Simulation summary

Formula, Symmetry, System, Theory, Result
C, Fd-3m, "Mg on C's site next to Sn on C's site, charge +1, spin 1/2, about Cs symmetry, nucleus: C with 3 C at 1.49 to 1.61 Å, 1 Mg at 1.85 Å and 1 Sn at 2.31 Å, 3.09 Å from the atom with the most spin", HSE06, isotropic ¹³C hyperfine coupling constant -11.7 MHz; ¹³C anisotropic hyperfine parameter b (A∥ = a + 2b) -1.63 MHz; Voronoi atomic spin population ρ -0.013 electrons; atomic s spin population ρs (PAW sphere) -0.002 electrons; p-projected spin magnetization within the atom's PAW sphere -0.008 electrons
4H-carborundum, P6₃mc, "defect pair of fluorine on the carbon site and vanadium on the silicon site, 4H polytype, charge +3, spin 1/2, on the quasi-cubic site of C and the quasi-cubic site of Si, about C1 symmetry, nucleus: C with 3 Si at 1.86 to 1.87 Å and 1 V at 1.96 Å, 1.96 Å from the atom with the most spin", HSE06, isotropic ¹³C hyperfine coupling constant -13.9 MHz; ¹³C anisotropic hyperfine parameter b (A∥ = a + 2b) 3.62 MHz; Voronoi atomic spin population ρ 0.017 electrons; atomic s spin population ρs (PAW sphere) -0.002 electrons